Computed values

1. bare Mo(110), Si(NCO)4 adsorbed on a full inhibitor layer of butanethiol (bound by BuSH → C4H9S* + ½ H2; 5.9 per nm²), less one molecule per cell,, 1.54 nm² cell: rev-vdW-DF2//r²SCAN+rVV10 (remark: not checked against measurements) energy change on adsorption of the intact molecule (negative if bound) -0.47 eV
2. β-Si3N4(0001) with 6.0 OH and 6.0 NH per nm², carrying the product of O-H* + Ru(EtCp)(dmpd) → O-Ru(EtCp)* + Hdmpd, H2 adsorbed, lateral cell area: 1.50 nm²: transition-state theory on ωB97M-V//r²SCAN+rVV10 (remark: not checked against measurements; includes a rearrangement of the surface; the reference surface relaxed to a lower form; the slab has a lower form) Arrhenius parameter E_a of molecular desorption at 250 °C 0.42 eV, decadic logarithm of the molecular desorption rate constant in s⁻¹ at 150 °C 10.2, decadic logarithm of the molecular desorption rate constant in s⁻¹ at 250 °C 11.2, decadic logarithm of the molecular desorption rate constant in s⁻¹ at 350 °C 11.8, decadic logarithm of the molecular desorption rate constant in s⁻¹ at 450 °C 12.3
3. amorphous SiO2 with 4.1 OH per nm², reaction O-H* + Ru(EtCp)(NC4H4) → O-Ru(NC4H4)* + EtCpH (Ru(EtCp)(NC4H4) = (ethylcyclopentadienyl)(pyrrolyl)ruthenium), 1.45 nm² cell, gas at 10 Pa: transition-state theory on HSE06-D3(BJ)//r²SCAN+rVV10 (remark: r2SCAN+rVV10 missed its lab check on sticking probabilities; a lower path may exist; an upper limit; one patch of a glass that a learned potential made; the adsorbed and transition states count from slightly different forms of the surface; the reference surface relaxed to a lower form; the slab has a lower form) log10 of the net rate per site in s⁻¹ at 150 °C, ignoring competing reactions -19.9, log10 of the net rate per site in s⁻¹ at 250 °C, ignoring competing reactions -12.6, log10 of the net rate per site in s⁻¹ at 350 °C, ignoring competing reactions -9.6, log10 of the net rate per site in s⁻¹ at 450 °C, ignoring competing reactions -7.7
4. bare tungsten(110), reaction [C4H9S]* + HfCpCl3 → Cl* + [C4H9S]Hf(C5H5)Cl2 (HfCpCl3 = trichloro(cyclopentadienyl)hafnium) at a full inhibitor layer of butanethiol (bound by BuSH → C4H9S* + ½ H2; 6.1 per nm²), 10 Pa gas pressure, 1.48 nm² cell: transition-state theory on optB88-vdW//r²SCAN+rVV10 (remark: not checked against measurements; an inhibitor lifts off the surface, over an unknown barrier; from a constrained structure, not a true saddle; includes a rearrangement of the surface; the top may be a constrained point on the way into the layer; with estimated vibrations) Arrhenius activation energy referenced to the adsorbed state at 250 °C 2.64 eV, common logarithm of the forward reaction rate coefficient (per second, from the adsorbed state) at 250 °C -13.2, log10 of the fraction of impinging molecules that react at 250 °C -27.8
5. TiN(100) (clean surface), reaction C5H13O2Si* + H2O → C5H14O3Si + H* at a full inhibitor layer of trimethoxy(propyl)silane (bound by Si(nPr)(OMe)3 → SiC5H13O2* + CH3O*; 1.7 per nm²), lateral cell area: 1.78 nm²: optB88-vdW//r²SCAN+rVV10 (remark: r2SCAN+rVV10 missed its lab check on layers' densities and losses; its electronic state is in doubt; other bonds change too) energy of the adsorbed products relative to the separated reactants 0.05 eV, energy of desorption of the volatile product 1.31 eV
6. amorphous HfO2 with 6.7 OH per nm², carrying the product of O-H* + RuCpEt(CO)2 → O-RuEt(CO)2* + CpH, reaction RuEt(CO)2* + H2 → RuH(CO)2* + C2H6, lateral cell area: 1.19 nm²: r²SCAN+rVV10 (remark: one patch of a glass that a learned potential made; the precursor's own reaction is doubtful) Bader partial charge on the reacting Ru atom in the transition-state structure 1.08 e, Bader partial charge on the reacting C atom in the transition-state structure -0.19 e
7. bare Cu(111), reaction Si(OH)(OtBu)3 → Si(OtBu)3* + OH* (Si(OH)(OtBu)3 = tris(tert-butoxy)(hydroxy)silane), 1.48 nm² cell, gas at 10 Pa: transition-state theory on r²SCAN+rVV10 (remark: this method missed its lab check on sticking probabilities; with estimated vibrations) log10 of the prefactor of the reaction from the adsorbed state in s⁻¹ at 250 °C 12.7, common logarithm of the forward reaction rate coefficient (per second, from the adsorbed state) at 250 °C -0.6
8. amorphous Ta2O5 with 4.7 OH per nm², carrying the product of O-H* + MoOCl4 → O-MoOCl3* + HCl, reaction MoOCl3* + H2 → MoHCl3(OH)*, 1.27 nm² cell, gas at 10 Pa: transition-state theory on ωB97M-V//r²SCAN+rVV10 (remark: not checked against measurements; one patch of a glass that a learned potential made; the precursor's own reaction is doubtful; the product can fall back, so it assumes a further step that takes 1 s; the slab has a lower form; with estimated vibrations) log10 of the net rate per site in s⁻¹ at 150 °C, ignoring competing reactions -22.0, log10 of the net rate per site in s⁻¹ at 250 °C, ignoring competing reactions -17.4, log10 of the net rate per site in s⁻¹ at 350 °C, ignoring competing reactions -15.8, log10 of the net rate per site in s⁻¹ at 450 °C, ignoring competing reactions -15.2
9. bare ruthenium(0001), reaction CH3O3S* + H2O → MeSO3H + OH* at a full inhibitor layer of methanesulfonic acid (bound by MeSO3H → CH3SO3* + ½ H2; 5.7 per nm²), 10 Pa gas pressure, 1.57 nm² cell: transition-state theory on optB88-vdW//r²SCAN+rVV10 (remark: r2SCAN+rVV10 missed its lab check on layers' densities and losses; the loss may only thin the layer; the reference surface relaxed to a lower form; the top comes before the co-reactant splits) log10 of the net rate per site in s⁻¹ at 150 °C, ignoring competing reactions -24.6, log10 of the net rate per site in s⁻¹ at 250 °C, ignoring competing reactions -19.8, log10 of the net rate per site in s⁻¹ at 350 °C, ignoring competing reactions -16.5, log10 of the net rate per site in s⁻¹ at 450 °C, ignoring competing reactions -14.2
10. bare C54-TiSi₂(001) slab, reaction C4H9S* + H2O → BuSH + OH* at a full inhibitor layer of butanethiol (bound by BuSH → C4H9S* + H*; 5.1 per nm²), lateral cell area: 1.57 nm²: optB88-vdW//r²SCAN+rVV10 (remark: r2SCAN+rVV10 missed its lab check on layers' densities and losses; a higher saddle may lie on the way; the slab has a lower form) activation barrier from the adsorbed state 0.45 eV, E_TS − E(separated reactants) 0.22 eV
11. amorphous Al2O3 with 7.2 OH per nm², reaction O-H* + MoCl5 → O-MoCl4* + HCl at a full inhibitor layer of phenylphosphonic acid (bound by PhPO3H2 + OH* → PC6H6O3* + H2O; 3.6 per nm²), less one molecule per cell,, 1.11 nm² cell: HSE06-D3(BJ)//r²SCAN+rVV10 (remark: not checked against measurements; one patch of a glass that a learned potential made; the slab has a lower form) E_TS − E(separated reactants) 0.10 eV, activation barrier from the adsorbed state 1.35 eV, change in transition-state energy on inhibition, inhibited minus uninhibited, most favourable site on each surface 1.54 eV, energy of the adsorbed products relative to the separated reactants -0.21 eV, overall energy change of reaction from isolated reactants to isolated products -0.80 eV
12. hydroxylated wurtzite ZnO(0001) (5.6 bridging OH/nm²), reaction Ru(tmm)(CO)3 → RuC7H6O3* (in which the surface's O-H bond parts; Ru(tmm)(CO)3 = tricarbonyl(trimethylenemethane)ruthenium) at a full inhibitor layer of (dimethylamino)trimethylsilane (bound by SiMe3(NMe2) + H* → SiC3H9* + C2H7N; 2.8 per nm²), less one molecule per cell,, lateral cell area: 1.44 nm²: rev-vdW-DF2//r²SCAN+rVV10 (remark: not checked against measurements; other bonds change too; the polar slab has an unscreened field) energy of the adsorbed products relative to the separated reactants -0.90 eV
13. OH-terminated hexagonal La₂O₃(0001) at a coverage of 10.0 OH nm⁻², reaction HfCl4 → HfCl3* + Cl* at a full inhibitor layer of aniline (bound by aniline + OH* → C6H6N* + H2O; 3.3 per nm²), less one molecule per cell,, lateral cell area: 1.20 nm²: r²SCAN+rVV10 (remark: not checked against measurements; from a constrained structure, not a true saddle; the inhibitors move aside, over an unknown barrier; the slab has a lower form; the surface has many forms, and lower ones may exist) E_TS − E(separated reactants) -1.34 eV, activation barrier from the adsorbed state 0.39 eV, change in transition-state energy on inhibition, inhibited minus uninhibited, most favourable site on each surface 1.85 eV
14. 4H-SiC(0001) with each outermost Si atom capped by a single OH, methoxo(methyl)bis(methylcyclopentadienyl)hafnium adsorbed, lateral cell area: 0.98 nm²: ωB97M-V//r²SCAN+rVV10 (remark: not checked against measurements; on the hexagonally stacked one of this polytype's two terraces) energy change on adsorption of the intact molecule (negative if bound) -0.93 eV
15. hydroxylated monoclinic ZrO2(-111), with 4.5 bridging OH per nm², carrying the product of O-H* + Mo(MeCp)(CO)2(NO) → O-Mo(CO)2(NO)* + MeCpH, reaction Mo(CO)2(NO)* + H2 → Mo(CO)(NO)(H2)* + CO (with further changes of bonds, with the co-reactant's H-H bond parted), 10 Pa gas pressure, 1.33 nm² cell: transition-state theory on ωB97M-V//r²SCAN+rVV10 (remark: not checked against measurements; the reference surface relaxed to a lower form) Arrhenius activation energy referenced to the adsorbed state at 250 °C 0.70 eV, common logarithm of the forward reaction rate coefficient (per second, from the adsorbed state) at 250 °C 3.3, log10(k_−1/s⁻¹) for the reverse step at 250 °C 12.2, log10 of the fraction of impinging molecules that react at 250 °C -8.8
16. Mo native oxide, modeled as a-MoO₃ with 4.1 OH/nm², reaction O-H* + Ru(EtCp)2 → O-Ru(EtCp)* + EtCpH (Ru(EtCp)2 = bis(ethylcyclopentadienyl)ruthenium) at a full inhibitor layer of pyridine (bound by pyridine → C5H4N* + H*; 2.0 per nm²), less one molecule per cell,, lateral cell area: 1.46 nm²: r²SCAN+rVV10 (remark: not checked against measurements; a structure isn't fully relaxed; from a constrained structure, not a true saddle; one patch of a glass that a learned potential made) E_TS − E(separated reactants) 0.09 eV, activation barrier from the adsorbed state 1.07 eV, change in transition-state energy on inhibition, inhibited minus uninhibited, most favourable site on each surface 0.22 eV
17. product state of O-H* + Mo(PhEt)2 → O-Mo(PhEt)(PhEt·H)* on a-TiO₂ at 4.1 OH nm⁻², reaction Mo(PhEt)(PhEt·H)* + H2 → MoH(PhEt)(PhEt·H)* + H* (with that H on an atom that held the fragment), 10 Pa gas pressure, 1.46 nm² cell: transition-state theory on rev-vdW-DF2//r²SCAN+rVV10 (remark: not checked against measurements; a by-product's leaving isn't counted; a lower path may exist; a product has no bond to the surface, and might desorb; one patch of a glass that a learned potential made; other bonds change too; the precursor's own reaction is doubtful; the product can fall back, so it assumes a further step that takes 1 s; with estimated vibrations) log10 of the net rate per site in s⁻¹ at 150 °C, ignoring competing reactions -12.0, log10 of the net rate per site in s⁻¹ at 250 °C, ignoring competing reactions -11.4, log10 of the net rate per site in s⁻¹ at 350 °C, ignoring competing reactions -11.2, log10 of the net rate per site in s⁻¹ at 450 °C, ignoring competing reactions -11.2
18. bare cubic TaN(100), distorted, reaction [C6H6N]* + Hf(NMe2)4 → NMe2* + [C6H6N]Hf(NMe2)3* (Hf(NMe2)4 = tetrakis(dimethylamido)hafnium) at a full inhibitor layer of aniline (bound by aniline → C6H6N* + ½ H2; 3.9 per nm²), less one molecule per cell,, lateral cell area: 1.54 nm²: optB88-vdW//r²SCAN+rVV10 (remark: not checked against measurements; from a constrained structure, not a true saddle; its electronic state is in doubt; the ideal slab's distortion is peculiar to this cell; the true top may be higher) E_TS − E(separated reactants) 1.69 eV, activation barrier from the adsorbed state 2.94 eV
19. bare rhodium(111), reaction C4H9S* → C4H8 + SH* at a full inhibitor layer of butanethiol (bound by BuSH → C4H9S* + ½ H2; 7.0 per nm²), lateral cell area: 0.99 nm²: transition-state theory on rev-vdW-DF2//r²SCAN+rVV10 (remark: r2SCAN+rVV10 missed its lab check on layers' densities and losses; a higher saddle may lie on the way; a lower path may exist; its electronic state is in doubt; r2SCAN+rVV10's magnetism here may be an artefact; the loss may only thin the layer; with estimated vibrations) log10 of the net rate per site in s⁻¹ at 150 °C, ignoring competing reactions -13.5, log10 of the net rate per site in s⁻¹ at 250 °C, ignoring competing reactions -8.5, log10 of the net rate per site in s⁻¹ at 350 °C, ignoring competing reactions -5.1, log10 of the net rate per site in s⁻¹ at 450 °C, ignoring competing reactions -2.6
20. amorphous InGaZnO₄ film surface with an areal OH density of 6.9/nm², tetrakis(tert-butoxo)hafnium adsorbed, lateral cell area: 2.33 nm²: transition-state theory on r²SCAN+rVV10 (remark: not checked against measurements; includes a rearrangement of the surface; one patch of a glass that a learned potential made; the adsorbed molecule has a nearly broken bond; the slab has a lower form) Arrhenius parameter E_a of molecular desorption at 250 °C 2.67 eV, base-10 logarithm of the Arrhenius A factor for non-dissociative desorption in s⁻¹ at 250 °C 22.6, decadic logarithm of the molecular desorption rate constant in s⁻¹ at 150 °C -9.2, decadic logarithm of the molecular desorption rate constant in s⁻¹ at 250 °C -3.1, decadic logarithm of the molecular desorption rate constant in s⁻¹ at 350 °C 1.0, decadic logarithm of the molecular desorption rate constant in s⁻¹ at 450 °C 3.9
21. AlN(0001), with NH2 on three in four of the top Al atoms and NH3 on the rest, carrying the product of N-H* + Ru(cymene)(chd) → N-Ru(cymene)(chd·H)*, reaction Ru(cymene)(chd·H)* + H2 → Ru(chd·H)(H2)* + cymene (with the co-reactant's H-H bond parted), lateral cell area: 1.00 nm²: r²SCAN+rVV10 (remark: not checked against measurements; the polar slab has an unscreened field; the precursor's own reaction is doubtful; the reference surface relaxed to a lower form) energy of the adsorbed products relative to the separated reactants -1.13 eV, overall energy change of reaction from isolated reactants to isolated products -0.44 eV, energy of desorption of the volatile product 0.68 eV
22. native oxide of tungsten, modeled as amorphous WO₃ with 4.1 OH per nm², (2,4-dimethylpentadienyl)(ethylcyclopentadienyl)ruthenium adsorbed, lateral cell area: 1.46 nm²: r²SCAN+rVV10 (remark: one patch of a glass that a learned potential made) supercell dipole moment change due to adsorption, positive when the positive end points to the vacuum 0.65 e Å, zero-point vibrational energy correction to E_ads 0.06 eV, harmonic adsorption entropy at 250 °C and 1 bar -201 J/(mol K)
23. GaN(0001), with OH on three in four of the top Ga atoms and H2O on the rest, RuO4 adsorbed, 1.05 nm² cell: transition-state theory on HSE06-D3(BJ)//r²SCAN+rVV10 (remark: not checked against measurements; the polar slab has an unscreened field; the slab has a lower form) Arrhenius parameter E_a of molecular desorption at 250 °C 0.34 eV, decadic logarithm of the molecular desorption rate constant in s⁻¹ at 150 °C 11.4, decadic logarithm of the molecular desorption rate constant in s⁻¹ at 250 °C 12.2, decadic logarithm of the molecular desorption rate constant in s⁻¹ at 350 °C 12.7, decadic logarithm of the molecular desorption rate constant in s⁻¹ at 450 °C 13.0